- orthorhombic (Pca2_1) ZrO₂(001) ferroelectric capacitor with W(110) electrodes at zero bias, 8 cation planes thick, bcc W strained to fit the film, abrupt single-domain model, polarization counted from cubic fluorite, with 1/2 O removed for each outermost cation at its top interface: RPBE on r²SCAN+rVV10 geometries (remark: not checked against measurements) difference between the polarities in the two interfaces' mean electron barrier (polarized up minus down) -0.19 eV, energy difference between the polarities (polarized up minus down) 0.22 J/m²
- orthorhombic (Pca2_1) ZrO₂(111) ferroelectric capacitor with Ru(0001) electrodes at zero bias, 6 cation planes thick, hcp Ru strained to fit the film, abrupt single-domain model, polarization counted from cubic fluorite, with 1/2 O added and 1/2 H added for each outermost cation at its top interface: RPBE on r²SCAN+rVV10 geometries (remark: not checked against measurements) difference between the polarities in the two interfaces' mean electron barrier (polarized up minus down) 0.07 eV, energy difference between the polarities (polarized up minus down) -0.29 J/m²